DFT results

crystal, space group, case, theory, result
Sc3InB4, "Pmmm, no. 47", -, r2SCAN+SOC, DOS within ~0.2 eV of EF 0.350 states/eV per atom
MgIrGa, "I4mm, no. 107", -, LDA, DOS within ~0.2 eV of EF 0.396 states/eV per atom; mean Fermi speed 3.492 10⁵ m/s
Ga5N3As2, R3m, on the lattice of Ga5N3P2, rMS-RPBEl, DOS within ~0.2 eV of EF 0.069 states/eV per atom
Ti3Zn2Si, "P4/mmm, no. 123", -, LAK, DOS within ~0.2 eV of EF 0.811 states/eV per atom
TaPt, "P4/mmm, no. 123", -, r2SCAN, "DOS within ~0.2 eV of EF 0.501 states/eV per atom; mean Fermi speed 6.917 10⁵ m/s; isotropically averaged Drude plasma energy 6.563 eV; ħω_p,ab 6.729 eV; unscreened plasma frequency along c 6.220 eV; ρ0λ averaged over transport directions 8.873 10⁻¹⁶ Ω m²"
Pb3SiGe4, "R3m, no. 160", -, HLE17, DOS within ~0.2 eV of EF 0.293 states/eV per atom
B3AlN3As, Cm, -, AM05, DOS within ~0.2 eV of EF 0.027 states/eV per atom
Ga4N3As, "P3m1, no. 156", "(10-10) plane strained biaxially by +3%, remaining dimensions unchanged", PBEsol, DOS within ~0.2 eV of EF 0.130 states/eV per atom; half-trace of the in-plane stress tensor (compression negative) 8.155 GPa
YGaH6, "R-3m, no. 166", -, GAM, DOS within ~0.2 eV of EF 0.067 states/eV per atom
BaAuGa3, "I4mm, no. 107", -, MS0, DOS within ~0.2 eV of EF 0.411 states/eV per atom
CoNi3, "R-3m, no. 166", -, PBEsol, DOS within ~0.2 eV of EF 1.220 states/eV per atom; mean Fermi speed 2.973 10⁵ m/s; DOS spin polarization near EF -72.89 %; isotropic shear modulus μ (Hill approximation) 116.8 GPa; polycrystalline Young's modulus (Hill) 300.4 GPa; elastic stiffness constant C11 423.1 GPa
WMoTiC3, "P-6, no. 174", -, LDA, DOS within ~0.2 eV of EF 0.723 states/eV per atom